Simulation summary

Calculations on Pd_{In} in D019 Ti3In in #194 (on 1 of 6 sublattice sites) with DFT (PBEsol) yield a density of electronic states g(E) within roughly 0.4 eV on either side of the Fermi level of 1.327 states/eV per atom.
With rev-vdW-DF2, we obtain for Ti_{Al} (site 1 of 2) in D022 TaAl3 in #139 (6.67% Ti doping) a density of electronic states g(E) within roughly 0.4 eV on either side of the Fermi level of 0.291 states/eV per atom.
Calculations on monoclinic Si2CGe in #8 with r2SCAN meta-GGA yield a density of electronic states g(E) within roughly 0.4 eV on either side of the Fermi level of 0.146 states/eV per atom.
With HISS, we obtain for the rhombohedral CsAuF6 (11-20) surface in #148 (4.0 Å thick) a computed direct band gap of 5.541 eV.